Computed values

Within r²SCAN on r²SCAN+rVV10 geometries, a surface Mo atom (bonded to 2 O and 10 Mo, and to Zn of the adsorbate; 1.1 Å below the adsorbate-free surface's top heavy atom) beside reacted ZnEt2 (split into C2H5Zn (on Mo) and C2H5 (on Mo)) on O(2×1)/Mo(110) with threefold-hollow adsorption at θ_O = 0.5 (surface coverage 0.89 nm⁻²) (remark: other products may be lower) is found to have a Bader effective charge of molybdenum in the ground state of 0.59 e and a Q_Bader of Mo (final state, incl. core-hole charge) of 0.12 e. A Mo atom (in ClMoO2; bonded to 2 O and Cl, and to 2 O of the surface) of the adsorbed product of the step O-H* + MoO2Cl2 → O-MoO2Cl* + HCl on AlN(10-10) with one OH on each surface Al atom and one H on each surface N atom (surface coverage 1.08 nm⁻²) was studied in r²SCAN on r²SCAN+rVV10 geometries (remark: the surface is metastable, as it has a lower form; the product may have lower forms; less sure, as electrons probably drifted into a level that the hole pulls down), where its Q_Bader of Mo (final state, incl. core-hole charge) equals 2.32 e and its screening electrons gained by the adsorbate with the core hole (Bader count, which overstates charge transfer) equals 0.40. A Mo atom (in Cl2MoO; bonded to O and 2 Cl, and to 3 Pt of the surface) of the adsorbed product of the step MoO2Cl2 → MoOCl2* + O* on pristine Pt(111) (surface coverage 0.94 nm⁻²) was studied in r²SCAN on r²SCAN+rVV10 geometries (remark: the program warned about the relaxation's electronic state; the product may have lower forms), where its Bader effective charge of molybdenum in the ground state equals 2.00 e, its Q_Bader of Mo (final state, incl. core-hole charge) equals 1.53 e and its screening electrons gained by the adsorbate with the core hole (Bader count, which overstates charge transfer) equals 1.25. Within r²SCAN on r²SCAN+rVV10 geometries, a Mo atom (in a molecule with no bond to the surface; bonded to 6 C) of intact adsorbed Mo(CO)6 on amorphous SiO2 with 4.1 OH per nm² (coverage 0.69 per nm²) (remark: one small patch, and a learned potential made the glass; the surface is metastable, as it has a lower form) is found to have a Bader effective charge of molybdenum in the ground state of 1.41 e, a Q_Bader of Mo (final state, incl. core-hole charge) of 1.13 e and a screening electrons gained by the adsorbate with the core hole (Bader count, which overstates charge transfer) of 0.04. Within r²SCAN on r²SCAN+rVV10 geometries, a Mo atom (in HMoO3; bonded to 3 O, and to O of the surface) of the adsorbed product of the step O-MoO2Cl* + H2O → O-MoO2(OH)* + HCl (earlier: MoO2Cl2 binds at O-H and loses Cl as HCl) on amorphous InGaZnO4 with a surface OH density of 6.9 nm⁻² (surface coverage 0.86 nm⁻²) (remark: one small patch, and a learned potential made the glass; the surface is metastable, as it has a lower form; the product may have lower forms) is found to have a Bader effective charge of molybdenum in the ground state of 2.67 e. Mo_Nb at the unstable stacking fault along the 1/2[1-11] slip path on (110) in Nb [Im-3m] was studied in r2SCAN meta-GGA, where its Bader charge on Mo at the site closest to the fault plane equals -0.77 e, its d_min(Mo–X) at the site nearest the fault plane, X = any neighboring atom equals 2.733 Å, its Bader charge on Mo in the bulk-like region far from the fault equals -0.75 e, its shortest interatomic distance to Mo at a site far from the fault equals 2.81 Å and its relaxation volume at a bulk-like site far from the fault plane equals -2.8 Å3.